Calculated properties

Task: estimate the one-shot HSE06 on r²SCAN+rVV10 orbitals and geometries result for a T-phase (P42/nmc) HfO2 (112) film with 8 layers of metal ions and vacuum on both sides (indexed with a = 3.6 Å, b = 3.6 Å, c = 5.2 Å, coverage of 3 NH3 per 36 Å² on each surface) (remark: not checked against measurements; the film left that phase as it relaxed, and what it became depends on the search).
Answer: excess energy per surface area (mean of both faces, relative to the crystal and free NH3 at 0 K) 0.058 J/m², energy relative to the bulk monoclinic (P21/c) phase and free NH3 at 0 K 171.9 meV per cation and energy change from the bare film (per NH3 taken up, negative if favorable) -1.237 eV

Q: What does r²SCAN+rVV10 give for a free-standing (101) film of 8 cation layers cut from polar orthorhombic (Pca21) Hf0.5Zr0.5O2 (polar axis c, Hf and Zr in alternate planes, with 2 × (OH⁻ added on the positive face and H⁺ added on the negative face) per 37 Å² cell) (remark: not checked against measurements; includes the effect of the field from its faces' net charge; it may have no barrier to the lower form; only metastable)?
A: The excess energy per surface area (mean of both faces, relative to the crystal and free H2O at 0 K) is 1.321 J/m², the energy relative to the bulk monoclinic (P21/c) phase and free H2O at 0 K is 417.9 meV per cation, the energy change from the bare film (per pair of charges put on the faces, taking up H2O, negative if favorable) is -2.036 eV and the energy above the lowest structure found for this film is 42 meV per cation.

Task: estimate the LDA on r²SCAN+rVV10 geometries result for a T-phase (P42/nmc) ZrO2 (100) film with 8 layers of metal ions and vacuum on both sides (indexed with a = 3.6 Å, b = 3.6 Å, c = 5.2 Å, clean slab biaxially strained by +3%) (remark: not checked against measurements; the film left that phase as it relaxed, and what it became depends on the search).
Answer: excess energy per surface area (mean of both faces, relative to the equally strained crystal) 1.414 J/m², energy relative to the bulk monoclinic (P21/c) phase without strain 589.3 meV per cation and magnitude of the difference between its faces' vacuum levels 0.00 eV